Calculated properties

| Formula | Space group | Method | net spin moment [Bohr magnetons per atom] |
|---|---|---|---|
| PuRb₄Se₈Y₃ | R-3m | r²SCAN+rVV10 | 0.31 |
| Cu₄La₇O₂₄Sn₄Sr | Pm | r²SCAN | 0.00 |
| Nb2V3Ni | R-3m | r²SCAN | 0.00 |
| Ba₂FeO₅Sc | Cmc2₁ | r²SCAN+U | 0.00 |
| CoRb₂Te₂ | Ibam | r²SCAN+rVV10 | 0.00 |
| Mg2FeRh5Si2 | P4/mbm | r²SCAN | 0.45 |
| Ni4Rh3Ir4 | Immm | r²SCAN | 0.00 |
| MnSc₂Zn₃ | P6₃/mmc | r²SCAN | 0.48 |
| RbPuSiS4 | P-1 | r²SCAN+rVV10 | 0.71 |
| CaAc2RhO6 | P21/c | r²SCAN | 0.10 |
| Na2CrPa2Se6 | P-1 | r²SCAN+rVV10 | 0.00 |
| In₃MnS₈Tl₄ | R-3m | r²SCAN | 0.26 |
| AcBaMnS₄ | Cmcm | r²SCAN | 0.57 |
| Cr2N | P21/c | r²SCAN | 0.00 |
| MgNiO₁₂P₃Ti | R3c | r²SCAN+U | 0.06 |
| C₄Ce₈O₃ | C2/m | r²SCAN | 0.47 |